Calculated properties

[optB86b-vdW] ordered Hf₀.₅Zr₀.₅AsS (space group Imm2): N(E) within ~0.2 eV of EF = 0.181 states/eV per atom
[rVV10] LiGaTe2 (space group P3m1) (remark: doubtful): N(E) within ~0.2 eV of EF = 0.323 states/eV per atom
[HSE06 hybrid DFT] TaW2N3 (space group Cm): N(E) within ~0.2 eV of EF = 0.373 states/eV per atom
[SCAN] Ta₃In (space group P4/mmm): N(E) within ~0.2 eV of EF = 0.548 states/eV per atom, Fermi-surface average of vF = 3.827 10⁵ m/s
[DFT (PBEsol)] InAl4N2As3 (space group R3m): N(E) within ~0.2 eV of EF = 0.094 states/eV per atom
[mBEEF] TiPtAl₂ (space group P4/mmm), on the lattice of TiCuAl2: N(E) within ~0.2 eV of EF = 0.461 states/eV per atom, Fermi-surface average of vF = 5.156 10⁵ m/s
[HSE06 hybrid DFT] FeCd₂Ag (space group P4/mmm), +2% biaxial strain in the (001) plane: N(E) within ~0.2 eV of EF = 0.332 states/eV per atom, spin polarisation of the electronic states near the Fermi level = -32.85 %, largest local magnetic moment (spin contribution) = 3.401 Bohr magnetons
[DFT-LDA] V₃Co₂Ir (space group C2/m): N(E) within ~0.2 eV of EF = 1.152 states/eV per atom
[MS-PBEl] La₂GaSn (space group Amm2): N(E) within ~0.2 eV of EF = 0.975 states/eV per atom, Fermi-surface average of vF = 2.440 10⁵ m/s
[MS-PBEl] ScTaP (space group P4/nmm): N(E) within ~0.2 eV of EF = 0.490 states/eV per atom
[SCAN] rock-salt indium phosphide, +1% biaxial strain in the (110) plane, other dimensions held: N(E) within ~0.2 eV of EF = 0.521 states/eV per atom, Fermi-surface average of vF = 7.137 10⁵ m/s
[OFR2] HfSnSe2Te2 (space group P-3m1), -2.4% uniaxial strain along [0001]: N(E) within ~0.2 eV of EF = 0.149 states/eV per atom
[r2SCAN meta-GGA] Zn₃Y (space group Pm3̄m): N(E) within ~0.2 eV of EF = 0.745 states/eV per atom, Fermi-surface average of vF = 5.467 10⁵ m/s, Drude ħω_p (rms average over x, y and z) = 6.477 eV, product of resistivity and electron mean free path, averaged over directions = 7.995 10⁻¹⁶ Ω m²
[rev-vdW-DF2] HfTi₂Te₆ (space group P3̄1m), -3% biaxial strain in the (0001) plane, other dimensions held: N(E) within ~0.2 eV of EF = 0.486 states/eV per atom
[r2SCAN-L] CaLa (space group P3̄m1): N(E) within ~0.2 eV of EF = 1.562 states/eV per atom, Fermi-surface average of vF = 2.319 10⁵ m/s
[TASK] CaPdAgGa (space group R3m): N(E) within ~0.2 eV of EF = 0.427 states/eV per atom, Fermi-surface average of vF = 7.962 10⁵ m/s
[r2SCAN meta-GGA] CaAs₂ (space group Cmcm) (remark: doubtful): N(E) within ~0.2 eV of EF = 0.179 states/eV per atom
[HSE06 hybrid DFT] CuGeSbTe (space group R3m): N(E) within ~0.2 eV of EF = 0.094 states/eV per atom
[MS0] LaCaAuAg (space group F4̄3m), on the lattice of SrCaAuAg: N(E) within ~0.2 eV of EF = 0.731 states/eV per atom, Fermi-surface average of vF = 4.828 10⁵ m/s
[DFT (PBEsol)] Al5N2As3 (space group Imm2): N(E) within ~0.2 eV of EF = 0.060 states/eV per atom
[HSE06 hybrid DFT] MoAs (space group P-6m2), -3% uniaxial strain along [0001], other dimensions held: N(E) within ~0.2 eV of EF = 0.348 states/eV per atom, Fermi-surface average of vF = 6.693 10⁵ m/s
[HSEsol+SOC] Ca2PdCuP2 (space group P-6m2): N(E) within ~0.2 eV of EF = 0.166 states/eV per atom
[HSE06 hybrid DFT] Li₃BiTe₄ (space group Cmmm): N(E) within ~0.2 eV of EF = 0.156 states/eV per atom
[DFT (PBEsol)] In₄N₂PAs (space group Pm), +2.25% shear strain between [010] and [001]: N(E) within ~0.2 eV of EF = 0.159 states/eV per atom, ΔE vs. the undeformed cell = 1.053 meV per atom, shear component of the stress tensor = 0.670 GPa
[optPBE-vdW] CsCl-type CoHf (remark: not the ground state): N(E) within ~0.2 eV of EF = 1.122 states/eV per atom, Fermi-surface average of vF = 3.621 10⁵ m/s, spin polarisation of the electronic states near the Fermi level = -14.60 %, largest local magnetic moment (spin contribution) = 0.533 Bohr magnetons
[DFT (PBEsol)] VIrGa (space group P-62m): N(E) within ~0.2 eV of EF = 0.523 states/eV per atom, isotropic shear modulus μ (Hill approximation) = 100.6 GPa, VRH Young's modulus = 264.1 GPa, C11 = 405.2 GPa, C12 = 214.2 GPa, C13 = 118.7 GPa
[DFT-LDA] ordered W₀.₅Mo₀.₅Si₀.₅Ge₁.₅ (space group Cm): N(E) within ~0.2 eV of EF = 0.199 states/eV per atom
[vdW-DF3-opt2] InGaTe (space group P3m1), -1% uniaxial strain along [0001]: N(E) within ~0.2 eV of EF = 0.250 states/eV per atom, Fermi-surface average of vF = 7.063 10⁵ m/s
[vdW-DF3-opt1] Ti₂PtS₄Se₂ (space group P3m1): N(E) within ~0.2 eV of EF = 0.253 states/eV per atom
[r2SCAN meta-GGA] L12 VRh₃, -0.75% uniaxial strain along [111]: N(E) within ~0.2 eV of EF = 0.550 states/eV per atom, Fermi-surface average of vF = 5.141 10⁵ m/s, ΔE vs. the undeformed cell = 1.212 meV per atom, longitudinal stress in uniaxial tension (+) or compression (−) = -3.881 GPa
[DFT (PBEsol)] L12 Pt₃Ag, +1% uniaxial strain along [110] (remark: doubtful): N(E) within ~0.2 eV of EF = 0.916 states/eV per atom
[HSE06 hybrid DFT] ZrRh (space group Cmcm): N(E) within ~0.2 eV of EF = 0.521 states/eV per atom, Fermi-surface average of vF = 4.765 10⁵ m/s